Calculated properties

WC (space group P-6m2), Cl trapped at a vacancy of C, Cl next to 6 W and 8 C, including the vacancy's formation, Cl taken from HCl with release of H2, removed C referred to the pure element by RPBE on rescaled r²SCAN geometries (remark: not checked against measurements) → solution energy E_sol excluding zero-point energy 4.72 eV, solution energy with zero-point vibrational energy (ZPVE) evaluated at the r2SCAN level 4.75 eV
an extra Ni atom in amorphous SrTiO3, charge +1, Fermi level at mid-gap, mean over cells' lowest sites by HSE06 on r²SCAN geometries (remark: not checked against measurements; a learned potential made the glass) → incorporation energy relative to an isolated Ni atom -3.47 eV
RuAl (space group Pm-3m), Sc on Al's site, rich limits set by the pure elements or spontaneous vacancies, ignoring other compounds by optB86b-vdW on r²SCAN geometries (remark: not checked against measurements) → solution energy of Sc under Ru-rich conditions, relative to bulk Sc -1.05 eV, solution energy of Sc under Al-rich conditions, relative to bulk Sc 0.20 eV
interstitial Ti in amorphous Si4O5N2, in the 0 charge state, mean over the most stable site of each cell by HSE06 on r²SCAN geometries (remark: not checked against measurements; a learned potential made the glass) → incorporation energy relative to an isolated Ti atom -3.98 eV
MoN (molybdenum mononitride) (space group No. 62), point defect In_i by optB86b-vdW on r²SCAN geometries (remark: not checked against measurements; the perfect host can distort, which makes this less sure; it pushes an atom of Mo off its site) → heat of solution of In from bulk indium 10.95 eV
interstitial Ni in amorphous Ta3N5, +1 charge state, Fermi level at the middle of the gap, averaged over supercells using the most stable site in each by r²SCAN+rVV10 on r²SCAN geometries (remark: not checked against measurements; a learned potential made the glass) → incorporation energy with respect to bulk Ni -0.50 eV, incorporation energy relative to an isolated Ni atom -5.35 eV
an extra In atom in amorphous SiOₓ with x = 1.75, charge 0, mean over cells' lowest sites by PBEsol on r²SCAN geometries (remark: not checked against measurements; the glass is a bond-switching model) → incorporation energy with respect to bulk In 2.07 eV, incorporation energy relative to an isolated In atom -0.65 eV
TiB2 (titanium diboride) (space group No. 191), fluorine trapped by the boron vacancy, F adjacent to 3 Ti and 4 B, including the cost of creating the vacancy, HF as F source with H2 as by-product, elemental reservoir for the removed B by RPBE on rescaled r²SCAN geometries (remark: not checked against measurements) → solution energy E_sol excluding zero-point energy 6.58 eV, solution energy with zero-point vibrational energy (ZPVE) evaluated at the r2SCAN level 6.56 eV
extra Ni atom in borosilicate glass with four B to 15 Si, +2 charge state, Fermi level at the middle of the gap, averaged over supercells using the most stable site in each by r2SCAN (remark: not checked against measurements; the glass is a bond-switching model) → incorporation energy with respect to bulk Ni 4.40 eV, incorporation energy relative to an isolated Ni atom -0.19 eV
Ti2AlN (space group No. 194), point defect Sn_N by optB86b-vdW on r²SCAN geometries (remark: not checked against measurements) → E_sol(Sn) vs. bulk Sn and N2 10.06 eV
excess Ir atom in BPSG with B:P:Si = 3:2:14, +3 charge state, Fermi level at the middle of the gap, averaged over supercells using the most stable site in each by PBEsol on r²SCAN geometries (remark: not checked against measurements; the glass is a bond-switching model) → incorporation energy with respect to bulk Ir 10.35 eV, incorporation energy relative to an isolated Ir atom 1.97 eV
IrO2 (space group P42/mnm), Rh on O's site by r2SCAN (remark: not checked against measurements) → E_sol(Rh) vs. bulk Rh and O2 6.39 eV
Ru2Al3 (space group No. 139), point defect Sc_Al, lowest of the nonequivalent sites, elemental-reference or zero-vacancy-energy bounds for the rich limits, equilibrium with other compounds disregarded by PBEsol on r²SCAN geometries (remark: not checked against measurements) → solution energy of Sc under Ru-rich conditions, relative to bulk Sc -1.08 eV, solution energy of Sc under Al-rich conditions, relative to bulk Sc 0.04 eV
W2C (ditungsten carbide) (space group No. 162), point defect In_C, energetically preferred site among the inequivalent ones by RPBE on r²SCAN geometries (remark: not checked against measurements) → solution energy of In relative to bulk In and diamond 7.56 eV
PtAl2 (space group Fm-3m), Sn on Al's site by PBEsol on r²SCAN geometries (remark: not checked against measurements) → solution energy of Sn relative to bulk Sn and bulk Al 0.71 eV
MoP (space group P-6m2), Zn on P's site, rich limits set by the pure elements or spontaneous vacancies, ignoring other compounds by r2SCAN (remark: not checked against measurements) → solution energy of Zn under Mo-rich conditions, relative to bulk Zn 0.83 eV, solution energy of Zn under P-rich conditions, relative to bulk Zn 2.24 eV
CoSi2 (cobalt disilicide) (space group No. 225), point defect Fe_Si by optB86b-vdW on r²SCAN geometries (remark: not checked against measurements) → solution energy of Fe relative to bulk Fe and bulk Si 0.87 eV
AuAl2 (purple plague) (space group No. 225), point defect In_Au, rich limits from the elemental reference phases or the onset of spontaneous vacancy formation, neglecting secondary compound phases by RPBE on r²SCAN geometries (remark: not checked against measurements) → solution energy of In under Au-rich conditions, relative to bulk In 2.36 eV, solution energy of In under Al-rich conditions, relative to bulk In 1.11 eV
MoC (molybdenum monocarbide) (space group No. 187), point defect In_Mo, rich limits from the elemental reference phases or the onset of spontaneous vacancy formation, neglecting secondary compound phases by r2SCAN (remark: not checked against measurements) → solution energy of In under Mo-rich conditions, relative to bulk In 5.16 eV, solution energy of In under C-rich conditions, relative to bulk In 4.73 eV
TiSi2 (titanium disilicide) (space group No. 63), point defect Ga_Si, lowest of the nonequivalent sites, elemental-reference or zero-vacancy-energy bounds for the rich limits, equilibrium with other compounds disregarded by PBEsol on r²SCAN geometries (remark: not checked against measurements) → solution energy of Ga under Ti-rich conditions, relative to bulk Ga -0.87 eV, solution energy of Ga under Si-rich conditions, relative to bulk Ga 0.14 eV
Al2O3 (amorphous), one triplet O2 molecule, lowest-energy site in one cell, centered 2.47 Å from the nearest atom of the pristine glass, shortest contact O–Al 2.40 Å by rev-vdW-DF2 on r²SCAN+rVV10 geometries (remark: not checked against measurements; a learned potential made the glass; the search can miss sites where the gas takes an electron or reacts) → solution energy E_sol (gas-phase reference, negative = bound) 1.06 eV
Mo3Si (trimolybdenum silicide) (space group No. 223), point defect Cl_i, most stable position, Cl coordination: 1 Si + 3 Mo, Cl source: Cl2(g) by r2SCAN (remark: not checked against measurements) → solution energy E_sol excluding zero-point energy 7.63 eV, dissolution energy including zero-point vibrational energy 7.69 eV
an extra Al atom in amorphous GeSe2, charge +3, Fermi level at mid-gap, mean over cells' lowest sites by PBEsol on r²SCAN geometries (remark: not checked against measurements; a learned potential made the glass; the guest binds to a flaw of the glass in some cells) → incorporation energy with respect to bulk Al 0.27 eV, incorporation energy relative to an isolated Al atom -3.53 eV
interstitial Rh in amorphous GeSe2, -1 charge state, Fermi level at the middle of the gap, averaged over supercells using the most stable site in each by PBEsol on r²SCAN geometries (remark: not checked against measurements; a learned potential made the glass; the guest binds to a flaw of the glass in some cells) → incorporation energy with respect to bulk Rh -0.68 eV, incorporation energy relative to an isolated Rh atom -7.35 eV